First-principles data

* Hg₂GeSiAs₄ (I4̄): r²SCAN+rVV10 ΔH_f -0.01 eV/atom
* Ti₂MgCaO₆ (P4₂/nmc): DFT (r2SCAN) ΔH_f -3.31 eV/atom
* Cr₈Y₇SrTe₈O₄₈ (P1̄): r²SCAN+U ΔH_f -2.36 eV/atom
* γ-Ti3O5 (C2/c): r²SCAN+rVV10 ΔH_f -3.28 eV/atom; vs measured: Ti3O5 (C2/m): formation enthalpy = -2445 kJ/mol (298 K)
* InZn₃AgS₅ (P1): DFT (r2SCAN) ΔH_f -0.81 eV/atom
* Ti₈O₁₃ (R3̄): DFT (r2SCAN) ΔH_f -3.20 eV/atom
* gamma-eucryptite (AlLiSiO₄) (Pc): DFT (r2SCAN) ΔH_f -3.01 eV/atom; vs measured: AlLiSiO4 (eucryptite): formation enthalpy = -3.1438 eV/atom (298.15 K)
* Ta2Nb3B6 (Cmmm): DFT (r2SCAN) ΔH_f -0.86 eV/atom
* BaCu3Ga2 (Cmcm): DFT (r2SCAN) ΔH_f -0.25 eV/atom
* Be₂ZnTe₃ (Cc): hybrid DFT (HSE06) ΔH_f -0.53 eV/atom
* Ga₂HgTe₂ (R3̄m): vdW-DF3-opt2 ΔH_f -0.22 eV/atom
* Y3ZrRh4 (P4/mmm): DFT (r2SCAN) ΔH_f -0.87 eV/atom
* Zn3BeSe4 (P-43m): DFT (r2SCAN) ΔH_f -0.86 eV/atom
* Nb₂₄GaLa₇O₇₂ (P1): DFT (PBEsol) ΔH_f -2.87 eV/atom
* SiTe (Cmc21): r²SCAN+rVV10 ΔH_f -0.02 eV/atom
* chromatite (calcium chromate): DFT (r2SCAN) ΔH_f -2.53 eV/atom; vs measured: formation enthalpy = -2.382 eV/atom (298.15 K)
* MoTa₅ (P4/mmm): DFT (r2SCAN) ΔH_f -0.07 eV/atom
* In₂CuSe₃Br (P1): DFT (r2SCAN) ΔH_f -0.63 eV/atom
* Ag₂Ba₂Te₃ (C2/m): r²SCAN+rVV10 ΔH_f -1.23 eV/atom
* CuHg3Se4 (I-42m): r²SCAN+rVV10 ΔH_f -0.20 eV/atom
* Zn₃Ag₂Pr (P6/mmm): DFT (r2SCAN) ΔH_f -0.29 eV/atom
* Al₁₁GaMg₁₇ (Cm): DFT (r2SCAN) ΔH_f -0.03 eV/atom
* Nb₇Zn₁₆AsN₂₄ (Pm): r²SCANh ΔH_f -0.57 eV/atom
* Zr5CuBi3 (P63/mcm): r²SCAN+rVV10 ΔH_f -0.51 eV/atom
* Ti₄C₃P (R3̄m): DFT (r2SCAN) ΔH_f -1.02 eV/atom
* Ti₈RhAl₁₅O₄₀ (Cm): DFT (r2SCAN) ΔH_f -3.19 eV/atom
* Fe₆NaGe₆ (Immm): DFT (r2SCAN) ΔH_f -0.05 eV/atom
* Ca7TiRu16O48 (P31m): DFT (r2SCAN) ΔH_f -1.65 eV/atom
* In₂Ca₃Cl₈ (R3̄m): r²SCAN+rVV10 ΔH_f -2.20 eV/atom
* mercury(II) molybdate (C2/c): DFT (r2SCAN) ΔH_f -1.58 eV/atom
* Fe3P (I-4): DFT (r2SCAN) ΔH_f -0.26 eV/atom; vs measured: formation enthalpy = -164 kJ/mol (298 K)
* CdH₂F₄ (Fddd): r²SCAN+rVV10 ΔH_f -2.06 eV/atom